| Crystal | Space group | observed | Functional | Result |
|---|---|---|---|---|
| hexagonal Zr₄AuGeC₂ | P6̄m2, no. 187 | - | r2SCAN | nearest neighbours (Zr–C) 2.31 Å; nearest neighbours (Zr–Ge) 2.89 Å; nearest neighbours (Zr–Au) 2.95 Å |
| tetragonal Sr₂Rh₄GaSb₃ | P4̄m2, no. 115 | - | r2SCAN | permittivity at 633 nm (ε1) -3.3; permittivity at 633 nm (ε2) 12 |
| orthorhombic Sr₃Ga₄ | Immm, no. 71 | - | r2SCAN | shear modulus 23.8 GPa; Young's modulus 58.7 GPa; Poisson ratio 0.24; density 4.46 g/cm³; hydrostatic bulk modulus 36.5 GPa; universal anisotropy index 0.24 |
| orthorhombic SrLaCuTeSe₂ | Cmcm, no. 63 | - | r2SCAN+rVV10 | formation energy -1.7 eV/atom |
| tetragonal MnRh₄In₃ | P4/mmm, no. 123 | - | r2SCAN | permittivity at 633 nm (ε1) 0.87; permittivity at 633 nm (ε2) 20 |
| K2CuP | Cmcm | - | r2SCAN+rVV10 | electron density of states mass 0.49 m_e; effective density of conduction states at 300 K 8.6e+18 per cm³; distance to the next conduction band 0.49 eV; hole mass 3.1 m_e; hole density of states mass 2.8 m_e; effective density of valence states at 300 K 1.2e+20 per cm³ |
| triclinic Mg₃Fe₂O₅ | P1̄, no. 2 | Mg0.6Fe0.4O (alloy, magnesiowustite): bulk modulus = 157 GPa (powder, isothermal, static compression) | r2SCAN+U | gap slope with pressure 29.7 meV/GPa; computed gap slope with log volume -5.05 eV; computed least direct gap slope with log volume -5.11 eV; log moment slope with log volume 0.05; hydrostatic bulk modulus 170 GPa |
| monoclinic Ca₂Cu₇Ga₃ | P2/m, no. 10 | - | r2SCAN | unscreened plasma energy of free electrons 6.17 eV; least unscreened plasma energy over polarisations 5.08 eV; lowest plasmon 12.86 eV; plasmonic quality −ε1/ε2 at 633 nm 1.5; sunlight absorbed by an opaque piece 26 %; daylight through a 10 nm film 44 % |
| monoclinic Na₂Cr₂SnSe₆ | C2/m, no. 12 | - | r2SCAN | volume 24 Å³/atom |
| cubic K₂CaAtO₆ | Fm3̄m, no. 225 | - | r2SCAN | magnetisation 0.075 T; spin polarisation at Fermi level -100 % |
| Rb2HgMnCl6 | Fm-3m | - | HSE06 | computed least direct gap 1.74 eV; computed band gap with spin-orbit coupling 1.72 eV |
| triclinic Ag₈Au₂Zn₃ | P1̄, no. 2 | - | r2SCAN | plasma frequency 6.83 eV; rms Fermi velocity 10.8 ×10⁵ m/s; resistivity times mean free path 11.7 ×10⁻¹⁶ Ω m²; lowest plasma frequency 6.29 eV; highest plasma frequency 7.52 eV; resistivity times mean free path along best axis 9.90 ×10⁻¹⁶ Ω m² |